compound & symmetry & method & lowest zone-center optical phonon frequency (negative if imaginary) [cm^-1] \\
\hline
GaIn2As2Sb & I-4m2 & LDA & 40.44 \\
GePb$_2$S$_8$Si & No. 12 & MACE-MPA-0 (machine-learned potential) & -125.2 \\